Task: estimate the r²SCAN+rVV10 result for the (100) surface of CoPt3 (I4/mmm) (5.7 Å film) (remark: doubtful).
Answer: near-E_F spin polarization -32.94 %

Task: estimate the HSE03 result for the Pd5Co(100) surface (Cmmm) (film 7.6 angstroms in thickness) (remark: doubtful).
Answer: near-E_F spin polarization -43.52 %

Q: What does OFR2 give for CoFeAs4 (P2/m)?
A: The near-E_F spin polarization is 5.87 % and the maximum atom-resolved spin moment is 0.490 μ_B.

Task: estimate the DFT-r2SCAN result for the CoCuCsS2(100) surface (I-4m2) (film 5.7 angstroms in thickness) (remark: doubtful).
Answer: near-E_F spin polarization -12.08 %

Q: What does optB88-vdW give for a cobalt-for-copper substitution in L10 CuAu (P4/mmm) (on 1 of 16 sublattice sites) (remark: doubtful)?
A: The near-E_F spin polarization is -25.76 %.

Q: What does DFT-PBEsol give for the Ni3Pd2Co3(11-20) surface (R3m) (film 3.8 angstroms in thickness) (remark: doubtful)?
A: The near-E_F spin polarization is -75.29 %.

Task: estimate the DFT-PBEsol result for the PdMnP(100) surface (P4/nmm) (film 3.6 angstroms in thickness).
Answer: near-E_F spin polarization -34.64 % and maximum atom-resolved spin moment 3.305 μ_B

Q: What does DFT-PBEsol give for a neutral Co vacancy (14-fold site) in PtCoGe (P3m1) (36-atom cell) (remark: doubtful: the cells may be in different spin or electronic states, so their differences needn't come from the stated change)?
A: The near-E_F spin polarization is -4.88 %, the net spin magnetic moment per cell is 1.588 μ_B and the maximum atom-resolved spin moment is 0.775 μ_B.

Q: What does DFT-r2SCAN give for the (11-20) surface plane of LaFeO3 (lanthanum ferrite) (R-3c) (film 5.4 angstroms in thickness) (remark: doubtful)?
A: The near-E_F spin polarization is -54.96 %.

Q: What does r²SCAN+rVV10 give for a chromium-for-tin substitution in L12 SnNi3 (on 1 of 8 sublattice sites) (remark: doubtful)?
A: The near-E_F spin polarization is 10.03 % and the net spin magnetic moment per cell is 2.781 μ_B.

Q: What does DFT-r2SCAN give for the Zn2Au3Ti(110) surface (P4/mmm) (film 10.8 angstroms in thickness) (remark: doubtful)?
A: The near-E_F spin polarization is 20.70 %.

Task: estimate the DFT-PBEsol result for a chromium-for-platinum substitution in Cu3Au-type Cu3Pt (on 1 of 8 sublattice sites).
Answer: near-E_F spin polarization 8.60 %, net spin magnetic moment per cell 4.383 μ_B and maximum atom-resolved spin moment 3.291 μ_B

Task: estimate the DFT-PBEsol result for the AuCo2V2(100) surface (P4/mbm) (film 6.8 angstroms in thickness).
Answer: near-E_F spin polarization 23.47 % and maximum atom-resolved spin moment 0.723 μ_B

Q: What does DFT-r2SCAN give for a neutral lithium interstitial defect in fluorite plutonium dioxide (periodic cell with 24 atoms) (remark: doubtful)?
A: The near-E_F spin polarization is 100 %.

Task: estimate the DFT-HSE06 result for the (11-20) surface of FeCo3Pd2 (P3m1) (3.9 Å film) (remark: doubtful).
Answer: near-E_F spin polarization -23.41 %

Q: What does DFT-PBEsol give for the NiLaSrO4(100) surface (I4mm) (film 9.5 angstroms in thickness) (remark: doubtful)?
A: The near-E_F spin polarization is -32.21 %.

Task: estimate the DFT-PBEsol result for the (001) surface of NiCu (C2/m) (15.4 Å film) (remark: doubtful).
Answer: near-E_F spin polarization -4.13 %

Q: What does DFT-r2SCAN give for orthorhombic TiGdO3 (remark: doubtful: the cells may be in different spin or electronic states, so their differences needn't come from the stated change)?
A: The near-E_F spin polarization is 28.40 %.

Task: estimate the SOGGA result for an oxygen-for-fluorine substitution in VMgF6 (R-3) (on 1 of 24 sublattice sites).
Answer: near-E_F spin polarization 86.89 %, net spin magnetic moment per cell 3 μ_B and maximum atom-resolved spin moment 0.944 μ_B

Task: estimate the DFT-r2SCAN result for Au2Pd9Mn (P4/mmm) (remark: doubtful).
Answer: near-E_F spin polarization -9.96 %

Task: estimate the DFT-PBEsol result for the Ru2ErSi2(100) surface (I4/mmm) (film 8.3 angstroms in thickness).
Answer: near-E_F spin polarization -67.87 % and maximum atom-resolved spin moment 2.592 μ_B

Q: What does HLE17 give for the Sn3U(111) surface (Pm-3m) (film 5.2 angstroms in thickness) (remark: not the ground state)?
A: The near-E_F spin polarization is 18.07 %.

Task: estimate the DFT-r2SCAN result for the Cd3Gd(0001) surface (P63/mmc) (film 7.4 angstroms in thickness).
Answer: near-E_F spin polarization -25.55 % and maximum atom-resolved spin moment 6.943 μ_B

Task: estimate the r²SCAN+rVV10 result for an iron-for-cobalt substitution in CoCr3Nb2 (R-3m) (on 1 of 4 sublattice sites).
Answer: near-E_F spin polarization 0.11 % and maximum atom-resolved spin moment 2.513 μ_B

Task: estimate the DFT-PBEsol result for the (010) surface of RuCoCu2Al5 (Imm2) (12.3 Å film) (remark: doubtful).
Answer: near-E_F spin polarization -5.15 %

Task: estimate the DFT-r2SCAN result for the Co5Fe(10-10) surface (P-62m) (film 3.7 angstroms in thickness) (remark: doubtful).
Answer: near-E_F spin polarization -75.80 %

Q: What does DFT-PBEsol give for a thin film exposing the (010) face of Cu3GeO4 (thickness: approx. 11 Å, indexing: ordered cell)?
A: The near-E_F spin polarization is -57.75 % and the maximum atom-resolved spin moment is 0.321 μ_B.

Q: What does HSE12s give for the (11-20) surface of NiCu5 (P-3m1) (3.8 Å film)?
A: The near-E_F spin polarization is -1.32 % and the maximum atom-resolved spin moment is 1.029 μ_B.

Task: estimate the r²SCAN+rVV10 result for the (110) surface of CoAgCu4 (P4mm) (5.5 Å film) (remark: doubtful).
Answer: near-E_F spin polarization -9.70 %

Q: What does r²SCAN+rVV10 give for the Cu2Co(11-20) surface (P-6m2) (film 7.4 angstroms in thickness) (remark: doubtful)?
A: The near-E_F spin polarization is -26.97 %.

Task: estimate the DFT-HSE06 result for a gallium-for-silicon substitution in Mn2TaSi (Fm-3m) (on 1 of 8 sublattice sites).
Answer: near-E_F spin polarization -99.85 % and net spin magnetic moment per cell 9 μ_B

Task: estimate the HSE06+D3(BJ) result for a 2D sheet of NiI3 (R-3) (thickness of 2 layers).
Answer: near-E_F spin polarization 95.88 % and maximum atom-resolved spin moment 1.419 μ_B